ZnMe2 adsorbed on amorphous SiO2 with 4.1 OH per nm², associative (non-dissociative) adsorption at 0.69 nm⁻² | RPBE-D3//r2SCAN+rVV10 (remark: the same calculation in r2SCAN+rVV10 missed its lab check; one small patch, and a learned potential made the glass; the surface is metastable, as it has a lower form) | electronic adsorption energy ΔE_ads, exothermic negative -0.64 eV
amorphous InGaZnO4 cooled from the melt at 270 K/ps, Zn atom (bonded to 4 O; 3.51 Å from the defect) at interstitial H (charge -1; as H on metal; nearest metals Zn at 1.7 Å, In at 1.9 Å, Ga at 2.9 Å, In at 3.1 Å and Ga at 3.5 Å) | LAK on r2SCAN geometries (remark: such values missed their lab check; a learned potential made the glass; usually not the lowest form at this charge; includes a lasting rearrangement of the glass) | electric quadrupole interaction constant C_Q(⁶⁷Zn) 19.6 MHz
Si(100)-(2×1), with one Cl on each dimer atom, inhibitor layer of butanethiol (bound by BuSH + Cl* → C4H9S* + HCl), 1.18 nm² cell | optB88-vdW//r2SCAN+rVV10 (remark: r2SCAN+rVV10 missed its lab check on layers' densities and losses; the full layer is unfavourable at 200 °C and 100 Pa; this layer may not form) | ΔE_rxn per added molecule, 5.9 → 6.8 nm⁻² 0.08 eV
borosilicate glass Si-O scission by OH⁻ (aqueous, cluster model Si(OH)3-OB(OH)2), 1 M etchant, 3 more waters treated explicitly, associative channel | ωB97M-V/SMD//B3LYP-D4 (remark: this method missed its lab check) | Gibbs free energy barrier at 25 °C (largest rise from the reactants or any preceding minimum) 56.6 kJ mol⁻¹ | decadic logarithm of the Eyring–Polanyi rate per bond in s⁻¹ at 25 °C with etchant at 1 mol dm⁻³ 2.9 | log_10 of the second-order transition-state theory rate constant per bond in M⁻¹ s⁻¹ (25 °C, dilute limit) 7.6
amorphous InGaZnO_x (In/Ga/Zn molar ratio 2/1/2), Zn atom (bonded to 4 O; 3.50 Å from the defect) at an O vacancy (charge 0; the missing O was bonded to 1 In and 2 Ga; nearest metals Ga at 1.2 Å, In at 1.9 Å, Ga at 2.1 Å, Ga at 3.3 Å and Zn at 3.4 Å) | HSE06 on r2SCAN geometries (remark: such values missed their lab check; a learned potential made the glass; it may ionize in a larger cell) | electric quadrupole interaction constant C_Q(⁶⁷Zn) 16.0 MHz
4H-silicon carbide (P63mc), pair made of a silicon-on-carbon antisite and hydrogen at an interstitial site, 4H host, defect of charge +1 at the C site having 4 Si atoms 1.89 Å away | DFT-r2SCAN (remark: such values missed their lab check) | initial-state C 1s core-level shift (CLS) in binding energy vs. pristine bulk, mean over 2 atoms 2.7 Å from the defect centre 0.47 eV | initial-state C 1s core-level shift (CLS) in binding energy vs. pristine bulk, mean over 2 atoms 2.8 Å from the defect centre 0.48 eV | initial-state C 1s core-level shift (CLS) in binding energy vs. pristine bulk, mean over 2 atoms 3.2 Å from the defect centre 0.51 eV | initial-state C 1s core-level shift (CLS) in binding energy vs. pristine bulk, mean over 4 atoms 3.6 Å from the defect centre 0.47 eV | C 1s EB(defective) − EB(pristine) in the initial-state picture for an atom 3.7 Å from the defect centre 0.38 eV
vacancy of Se beside a vacancy of Se in free-standing monolayer PdSe2 (pentagonal) | r2SCAN+rVV10 (remark: such values missed their lab check) | transition level ε(0/1+) measured from the VBM 0.07 eV | transition level ε(0/1+) measured down from the CBM 1.54 eV | vacuum-referenced (+1/0) charge transition level -5.54 eV | transition level ε(1−/0) measured from the VBM 1.32 eV | transition level ε(1−/0) measured down from the CBM 0.29 eV | vacuum-referenced (0/-1) charge transition level -4.29 eV
clean Ru(0001), inhibitor layer of butanethiol (bound by BuSH → C4H9S* + ½ H2), 1.57 nm² supercell | r2SCAN+rVV10 (remark: this method missed its lab check on layers' densities and losses) | ΔE_rxn per added molecule, 0 → 0.6 nm⁻² -2.93 eV | ΔE_rxn per added molecule, 0.6 → 1.3 nm⁻² -2.84 eV | ΔE_rxn per added molecule, 1.3 → 1.9 nm⁻² -2.78 eV | ΔE_rxn per added molecule, 1.9 → 2.5 nm⁻² -2.72 eV | ΔE_rxn per added molecule, 2.5 → 3.8 nm⁻² -2.36 eV | ΔE_rxn per added molecule, 3.8 → 4.4 nm⁻² -2.24 eV
a-InZnO (In:Zn = 1:2), O atom (neighbours Zn at 2.11 Å (which has 4 O), In at 2.17 Å (4 O), In at 2.31 Å (6 O), In at 2.35 Å (6 O), In at 2.54 Å (4 O); 2.87 Å from the defect) at an O vacancy (charge +1; the missing O was bonded to 4 In; nearest metals In at 1.9 Å, In at 2.0 Å, In at 2.5 Å, Zn at 2.9 Å and In at 3.0 Å) | LAK on r2SCAN geometries (remark: not checked against measurements; a learned potential made the glass; it may ionize in a larger cell; this form is never the stable one in HSE06) | contact hyperfine parameter for O-17 -92.0 MHz | smallest-magnitude principal value of the ¹⁷O hyperfine tensor -75.0 MHz | ¹⁷O hyperfine principal value (intermediate in magnitude) -75.0 MHz | ¹⁷O hyperfine tensor eigenvalue of greatest magnitude -128 MHz
TiBr4 + HCOOH → Ti(HCOO)Br3 + HBr (gas-phase protonolysis) | ωB97M-V//ωB97X-D3(BJ) (remark: this method missed its lab check on transition metals' reaction enthalpies) | reaction enthalpy ΔHr (298 K) 18.8 kJ mol⁻¹ | molar Gibbs energy change on reaction at 100 °C and a pressure of 1 bar 20.6 kJ mol⁻¹ | molar Gibbs energy change on reaction at 200 °C and a pressure of 1 bar 20.8 kJ mol⁻¹ | molar Gibbs energy change on reaction at 300 °C and a pressure of 1 bar 20.8 kJ mol⁻¹ | molar Gibbs energy change on reaction at 400 °C and a pressure of 1 bar 20.7 kJ mol⁻¹
an adlayer of CH3C on Mo(321), 1.11 nm² cell | RPBE//rev-vdW-DF2 (remark: a forced packing, past saturation) | integral formation energy per adsorbate at 13.5 nm⁻², CH4(g)/H2(g) references 3.31 eV
the reaction N2H4* → NH2NH* + H* on Ir(111) precovered with 1.2 (MeCp) per nm², 1.61 nm² cell | harmonic transition-state theory on r2SCAN+rVV10//rev-vdW-DF2 (remark: the same calculation in rev-vdW-DF2 missed its lab check on clean surfaces' barriers; any barrier to entering the layer is left out) | log10 γ (reaction probability per gas-phase collision with the surface, no blocking by the layer, 300 °C) 0.0